Computed values

r2SCAN-D4/SMD//B3LYP-D4 run on breaking of the B-N bond in a cluster model of SiBN, B(OH)2-NHSiH3, on reaction with F⁻ in the aqueous phase, 3 further explicit waters, etchant at 1 mol/L, associative path (remark: this method missed its lab check; the change with temperature is unreliable) finished: log10 of the Eyring rate per bond in s⁻¹ (80 °C, 1 mol/L of etchant) = 2.5
r2SCAN-D4/SMD//B3LYP-D4 run on the aqueous oxidation of the Si-Ge bond of Si(GeH3)3-GeH3 (a cluster model of SiGe) by HO2⁻, 3 further explicit waters, etchant at 1 mol/L, multistep oxidation (remark: this method missed its lab check; the change with temperature is unreliable; ωB97M-V's barriers for Ge and SiGe are far above those from measured etch rates) finished: log10 of the Eyring rate per bond in s⁻¹ (80 °C, 1 mol/L of etchant) = 5.2
PBE0-D3(BJ)/SMD//B3LYP-D4 run on wet-etch step in which HF in water breaks the Ge-Si bond of the SiGe cluster model Ge(SiH3)(OH)2-SiH3, 3 further explicit waters, etchant at 1 mol/L, associative path (remark: this method missed its lab check; the change with temperature is unreliable; ωB97M-V's barriers for Ge and SiGe are far above those from measured etch rates) finished: log10 of the Eyring rate per bond in s⁻¹ (80 °C, 1 mol/L of etchant) = -10.2
ωB97M-V/C-PCM//B3LYP-D4 run on the aqueous cleavage of the Ga-O bond of Ga(OH)2(H2O)-OZn(OH)(H2O)2 (a cluster model of an oxide of In, Ga, Zn or Sn, such as IGZO or ITO) by H2O2 (keeping its O-O bond), 3 further explicit waters, etchant at 1 mol/L, a path on which the metal first binds the new group (remark: this method missed its lab check; the change with temperature is unreliable; the metal has fewer neighbors than in many solids, so may react far more easily than its film; the metal may hold too few waters; ωB97M-V's barriers on metals are below measured ones; forms with a further bridge, which can be much lower, were left out) finished: log10 of the Eyring rate per bond in s⁻¹ (80 °C, 1 mol/L of etchant) = 5.2
PBE0-D3(BJ)/SMD//B3LYP-D4 run on aqueous-phase rupture of the Ti–N linkage in Ti(OH)3-NHTi(OH)3, a molecular model of surface-oxidised titanium nitride, by water alone, 3 further explicit waters, in pure water, hydrolysis (remark: this method missed its lab check; the change with temperature is unreliable; the metal has fewer neighbors than in many solids, so may react far more easily than its film; the metal may hold too few waters; ωB97M-V's barriers on metals are below measured ones; forms with a further bridge, which can be much lower, were left out) finished: log10 of the Eyring rate per bond in s⁻¹ (80 °C, in pure water) = 10.4, log10 of the Eyring rate per bond in s⁻¹ (160 °C, in pure water) = 10.2
r2SCAN-D4/SMD//B3LYP-D4 run on HF/H3O⁺-mediated cleavage of the Ta–N bond in aqueous solution (oxidised tantalum nitride surface modelled as a TaO(OH)2-NHTaO(OH)2 cluster), 3 further explicit waters, etchant at 1 mol/L, its parts already together, a path on which the metal first binds the new group (remark: this method missed its lab check; the change with temperature is unreliable; the metal has fewer neighbors than in many solids, so may react far more easily than its film; the metal may hold too few waters; ωB97M-V's barriers on metals are below measured ones; forms with a further bridge, which can be much lower, were left out) finished: log10 of the Eyring rate per bond in s⁻¹ (80 °C, 1 mol/L of preassociated etchant) = 5.2
PBE0-D3(BJ)/SMD//B3LYP-D4 run on the aqueous cleavage of the Si-N bond of Si(OH)3-NH2 (a cluster model of silicon nitride) by NH2OH (by its O), 3 further explicit waters, etchant at 1 mol/L, associative path (remark: this method missed its lab check; the change with temperature is unreliable; ωB97M-V's Si-N barriers are far below those from measured etch rates) finished: log10 of the Eyring rate per bond in s⁻¹ (80 °C, 1 mol/L of etchant) = 4.3
r2SCAN-D4/SMD//B3LYP-D4 run on Si–H bond scission by HF2⁻(aq) in the Si(OSiH3)3–H cluster representing the native oxide of Si, 3 further explicit waters, etchant at 1 mol/L, associative path (remark: this method missed its lab check; the change with temperature is unreliable) finished: log10 of the Eyring rate per bond in s⁻¹ (80 °C, 1 mol/L of etchant) = -0.5
PBE0-D3(BJ)/SMD//B3LYP-D4 run on aqueous-phase oxidation of the silicon–hydrogen bond in SiF3-H by peroxyacetic acid, 3 further explicit waters, etchant at 1 mol/L, multistep oxidation (remark: this method missed its lab check; the change with temperature is unreliable; B3LYP-D4 and ωB97M-V disagree, so the saddle may be misplaced) finished: log10 of the Eyring rate per bond in s⁻¹ (80 °C, 1 mol/L of etchant) = 3.8
LC-ωPBE-D3(BJ)/SMD//B3LYP-D4 run on the aqueous oxidation of the Si-H bond of Si(OH)-H on an edge of a ten-atom cage cut from silicon and capped with H, as on a (100) face (a cluster model of silicon) by HO2⁻, 3 further explicit waters, etchant at 1 mol/L, multistep oxidation (remark: this method missed its lab check; the change with temperature is unreliable) finished: log10 of the Eyring rate per bond in s⁻¹ (80 °C, 1 mol/L of etchant) = 0.6
r2SCAN-D4/SMD//B3LYP-D4 run on the aqueous cleavage of the Si-N bond of SiH3-NHSiH3 (a cluster model of hydrogen-rich nitride or polysilazane) by HF with H3O⁺, 3 further explicit waters, etchant at 1 mol/L, its parts already together, associative path (remark: this method missed its lab check; the change with temperature is unreliable; ωB97M-V's Si-N barriers are far below those from measured etch rates) finished: log10 of the Eyring rate per bond in s⁻¹ (80 °C, 1 mol/L of preassociated etchant) = 6.7
PBE0-D3(BJ)/SMD//B3LYP-D4 run on H2SO5-induced oxidation in water of the Ge–Si linkage in a GeH2(SiH3)–SiH3 cluster representing SiGe, 3 further explicit waters, etchant at 1 mol/L, its parts already together, one-step oxidation (remark: this method missed its lab check; the change with temperature is unreliable; ωB97M-V's barriers for Ge and SiGe are far above those from measured etch rates) finished: log10 of the Eyring rate per bond in s⁻¹ (80 °C, 1 mol/L of preassociated etchant) = -4.6, log10 of the Eyring rate per bond in s⁻¹ (130 °C, 1 mol/L of preassociated etchant) = -3.5
LC-ωPBE-D3(BJ)/SMD//B3LYP-D4 run on aqueous-phase Ge-O bond scission by HCl in the SiGe oxide model cluster Ge(OH)3-OSi(OH)3, 3 further explicit waters, etchant at 1 mol/L, its parts already together, associative path (remark: this method missed its lab check; the change with temperature is unreliable) finished: log10 of the Eyring rate per bond in s⁻¹ (80 °C, 1 mol/L of preassociated etchant) = 6.9
DLPNO-CCSD(T)/CBS//B3LYP-D4 plus ωB97M-V/SMD solvation run on H3PO4-mediated Si–N bond cleavage in the Si(NH2)2F-NHSiH3 cluster model of SiN_x in water, no further explicit waters, etchant at 1 mol/L, associative path (remark: this method missed its lab check; the change with temperature is unreliable; probably overstates the barrier, as another protonated group would leave first; ωB97M-V's Si-N barriers are far below those from measured etch rates) finished: log10 of the Eyring rate per bond in s⁻¹ (80 °C, 1 mol/L of etchant) = 4.6, log10 of the Eyring rate per bond in s⁻¹ (160 °C, 1 mol/L of etchant) = 6.3
PBE0-D3(BJ)/SMD//B3LYP-D4 run on aqueous-phase Ge–Si bond scission in the SiGe cluster model Ge(SiH3)(OH)2-SiH3 by HO2⁻ without O–O cleavage in the anion, 3 further explicit waters, etchant at 1 mol/L, associative path (remark: this method missed its lab check; the change with temperature is unreliable; ωB97M-V's barriers for Ge and SiGe are far above those from measured etch rates) finished: log10 of the Eyring rate per bond in s⁻¹ (80 °C, 1 mol/L of etchant) = -2.0
LC-ωPBE-D3(BJ)/SMD//B3LYP-D4 run on Si-C cleavage by F⁻(aq) in Si(OH)3-CH2SiH3 (cluster model for SiC or SiCO), 1 further explicit water, etchant at 1 mol/L, associative path (remark: this method missed its lab check; the change with temperature is unreliable; B3LYP-D4 and ωB97M-V disagree, so the saddle may be misplaced; with so few waters the separated reactants lie too high, so the etchant seems too reactive) finished: log10 of the Eyring rate per bond in s⁻¹ (80 °C, 1 mol/L of etchant) = -4.7
r2SCAN-D4/SMD//B3LYP-D4 run on aqueous cleavage of the P-O bond of [PH(O)(OH)-OPH(O)2]⁻ by water, 3 further explicit waters, in pure water, direct path with no adduct (remark: this method missed its lab check; the change with temperature is unreliable) finished: log10 of the Eyring rate per bond in s⁻¹ (80 °C, in pure water) = -1.7, log10 of the Eyring rate per bond in s⁻¹ (160 °C, in pure water) = 0.6
PBE0-D3(BJ)/SMD//B3LYP-D4 run on the aqueous cleavage of the Ge-Ge bond of GeH2F-GeH3 (a cluster model of germanium) by HF2⁻, 3 further explicit waters, etchant at 1 mol/L, associative path (remark: this method missed its lab check; the change with temperature is unreliable; ωB97M-V's barriers for Ge and SiGe are far above those from measured etch rates) finished: log10 of the Eyring rate per bond in s⁻¹ (80 °C, 1 mol/L of etchant) = -8.6
LC-ωPBE-D3(BJ)/SMD//B3LYP-D4 run on Al-O bond breaking by H2PO4⁻(aq) in Al2O3 modeled as an Al(OH)2(H2O)-OAl(OH)2(H2O) cluster, 3 further explicit waters, etchant at 1 mol/L, a path on which the metal first binds the new group (remark: this method missed its lab check; the change with temperature is unreliable; the metal has fewer neighbors than in many solids, so may react far more easily than its film; the metal may hold too few waters; ωB97M-V's barriers on metals are below measured ones; forms with a further bridge, which can be much lower, were left out) finished: log10 of the Eyring rate per bond in s⁻¹ (80 °C, 1 mol/L of etchant) = 6.7, log10 of the Eyring rate per bond in s⁻¹ (160 °C, 1 mol/L of etchant) = 7.8
LC-ωPBE-D3(BJ)/SMD//B3LYP-D4 run on reaction in which H2O2 oxidizes the Ge–Si bond of Ge(OSiH3)(SiH3)2-SiH3, a molecular model of SiGe underneath its native oxide, in water, 3 further explicit waters, etchant at 1 mol/L, multistep oxidation (remark: this method missed its lab check; the change with temperature is unreliable; ωB97M-V's barriers for Ge and SiGe are far above those from measured etch rates) finished: log10 of the Eyring rate per bond in s⁻¹ (80 °C, 1 mol/L of etchant) = -7.7
r2SCAN-D4/SMD//B3LYP-D4 run on acid hydrolysis of the Si–Si bond in the silicon cluster model SiH(SiH3)2-SiH3 by H3O⁺ in aqueous solution, 3 further explicit waters, etchant at 1 mol/L, direct path with no adduct (remark: this method missed its lab check; the change with temperature is unreliable; probably too high, as the hydronium must stay beside the bond) finished: log10 of the Eyring rate per bond in s⁻¹ (80 °C, 1 mol/L of etchant) = -15.9, log10 of the Eyring rate per bond in s⁻¹ (160 °C, 1 mol/L of etchant) = -12.4
r2SCAN-D4/SMD//B3LYP-D4 run on aqueous cleavage of the Ge-H bond of GeH(GeH3)2-H (a cluster model of germanium) by water (helped by ethylenediamine), 3 further explicit waters, etchant at 1 mol/L, associative path (remark: this method missed its lab check; the change with temperature is unreliable; rough, as its top isn't a saddle; ωB97M-V's barriers for Ge and SiGe are far above those from measured etch rates) finished: log10 of the Eyring rate per bond in s⁻¹ (80 °C, 1 mol/L of etchant) = -10.0
LC-ωPBE-D3(BJ)/SMD//B3LYP-D4 run on Si–Si bond cleavage by aqueous F⁻ at the (100)-like SiF2-Si edge site of the H-terminated Si10 cage cluster, 3 further explicit waters, etchant at 1 mol/L, associative path (remark: this method missed its lab check; the change with temperature is unreliable) finished: log10 of the Eyring rate per bond in s⁻¹ (80 °C, 1 mol/L of etchant) = 1.2
PBE0-D3(BJ)/SMD//B3LYP-D4 run on wet-etch step in which HCl in water breaks the In-N bond of the InN cluster model In(OH)F(H2O)-NHIn(OH)2(H2O), 3 further explicit waters, etchant at 1 mol/L, its parts already together, a path on which the metal first binds the new group (remark: this method missed its lab check; the change with temperature is unreliable; the metal has fewer neighbors than in many solids, so may react far more easily than its film; the metal may hold too few waters; ωB97M-V's barriers on metals are below measured ones; forms with a further bridge, which can be much lower, were left out) finished: log10 of the Eyring rate per bond in s⁻¹ (80 °C, 1 mol/L of preassociated etchant) = 3.0